{"formula": "CuMg2GaS4", "sg": "I-42m, tetragonal", "xc": "r2SCAN+rVV10", "magnetic moment per atom [μB per atom]": 0.00}
{"formula": "Lu7Bi8AlO32", "sg": "C2, monoclinic", "xc": "B3LYP", "magnetic moment per atom [μB per atom]": 0.00}
{"formula": "RhPtBeZn", "sg": "F-43m, cubic", "xc": "r²SCAN", "magnetic moment per atom [μB per atom]": 0.00}
{"formula": "Mg7MnSc16O32", "sg": "P-43m, cubic", "xc": "r2SCAN0", "remark": "the magnetic order is undecided", "magnetic moment per atom [μB per atom]": 0.09}
{"formula": "Rb2SrBr4", "sg": "Cmce, orthorhombic", "xc": "r²SCAN", "magnetic moment per atom [μB per atom]": 0.00}
{"formula": "tennantite (Cu12As4S13)", "xc": "r2SCAN+rVV10", "remark": "the magnetic order is undecided", "magnetic moment per atom [μB per atom]": 0.06}
{"formula": "Ca2Ni3O8", "sg": "C2/m", "xc": "r2SCAN+U+rVV10", "magnetic moment per atom [μB per atom]": 0.00}
{"formula": "NiGeTeO6", "sg": "P42nm, tetragonal", "xc": "r2SCAN+U+rVV10", "magnetic moment per atom [μB per atom]": 0.00}
{"formula": "manganese disilicide", "sg": "P4/mmm, tetragonal", "xc": "r²SCAN", "magnetic moment per atom [μB per atom]": 0.00}
{"formula": "K3Pt6AuB2", "sg": "R-3m, rhombohedral", "xc": "r²SCAN", "magnetic moment per atom [μB per atom]": 0.00}
{"formula": "CaMn4Si2", "sg": "P42/mnm, tetragonal", "xc": "r²SCAN", "magnetic moment per atom [μB per atom]": 0.00}
{"formula": "Ce2NiGe3", "sg": "P6/mmm", "xc": "r²SCAN", "remark": "the magnetic order is undecided", "magnetic moment per atom [μB per atom]": 0.34}
{"formula": "SrPd2In", "sg": "P63/mmc, hexagonal", "xc": "r2SCAN+rVV10", "magnetic moment per atom [μB per atom]": 0.00}
{"formula": "Cu24Al7Pb", "sg": "Imm2, orthorhombic", "xc": "r²SCAN", "magnetic moment per atom [μB per atom]": 0.00}
{"formula": "Cu16Cd7CoO32", "sg": "C2, monoclinic", "xc": "r2SCAN+U", "remark": "the magnetic order is undecided", "magnetic moment per atom [μB per atom]": 0.05}
{"formula": "Ca4Al2Si2O11", "sg": "C2, monoclinic", "xc": "PBE0", "magnetic moment per atom [μB per atom]": 0.00}
{"formula": "PdTl", "sg": "P63/mmc, hexagonal", "xc": "r²SCAN", "magnetic moment per atom [μB per atom]": 0.00}
{"formula": "DyMgIn", "sg": "P-62m", "xc": "r²SCAN", "remark": "4f moments left out", "magnetic moment per atom [μB per atom]": 0.00}
{"formula": "CuC6N5H4", "sg": "P-1, triclinic", "xc": "r2SCAN+rVV10", "magnetic moment per atom [μB per atom]": 0.00}
{"formula": "Hf3Mn2Ga6", "sg": "Pmmn", "xc": "r²SCAN", "magnetic moment per atom [μB per atom]": 0.00}
{"formula": "Ag2MgSiS4", "sg": "I-42m", "xc": "r2SCAN+rVV10", "magnetic moment per atom [μB per atom]": 0.00}
{"formula": "Mn6FeZnN2", "sg": "P4/mmm, tetragonal", "xc": "r²SCAN", "remark": "the magnetic order is undecided", "magnetic moment per atom [μB per atom]": 1.67}
{"formula": "CuCrTeO6", "sg": "Pnn2, orthorhombic", "xc": "r2SCAN+U", "magnetic moment per atom [μB per atom]": 0.11}
{"formula": "CsHg2", "sg": "Imma, orthorhombic", "xc": "r2SCAN+rVV10", "magnetic moment per atom [μB per atom]": 0.00}